{"compound": "ordered Sc0.75Al0.25N", "space_group": "#6", "system": "-1% biaxial strain in the (010) plane", "method": "DFT (PBE)", "d_max from Sc to its first coordination shell [Å]": 2.295, "out-of-plane strain normal to (010) [%]": 1.176}
{"compound": "PdPt3SiGe3", "space_group": "#6", "system": "-0.8% biaxial strain in the (010) plane", "method": "r2SCAN meta-GGA", "density of states within about 0.2 eV of the Fermi energy [states/eV per atom]": 0.224}